Simulation summary

Crystal; Symmetry; Theory; Electronic contribution to the dielectric constant from r2SCAN
SrGaGeH; P3m1; r2SCAN; 13.35
AgIn2AsS2; Cm, #8; r2SCAN; 8.74
Cu3ScSe3; R-3, #148; r2SCAN; 11.73
Cu2MgGeSe4; I-4, #82; r2SCAN; 10.06
iron diboride; Pnma, #62; r2SCAN; 30.35
InGa7As8; F-43m; r2SCAN; 11.99
AuScS2; R-3m, #166; r2SCAN; 7.16
hexagonal InGaO3; P63/mmc; r2SCAN; 4.09